First-principles data

Crystal; System; Functional; Remark; Quadrupole coupling C_Q of ¹⁷O [MHz]
amorphous InGaZnO4 (cooled at 270 K/ps); "O atom (bonded to 1 In and 2 Zn; to 1 In and 3 Zn without the defect; 3.55 Å from the defect) at an O vacancy holding two H (charge +2; as one H on metal and a hydroxyl; the missing O was bonded to 2 In, 1 Ga and 1 Zn; nearest metals Ga at 1.7 Å, Zn at 2.2 Å, In at 2.3 Å, In at 2.3 Å and In at 3.7 Å)"; HSE06 on r2SCAN geometries; "such values missed their lab check; a learned potential made the glass"; 4.58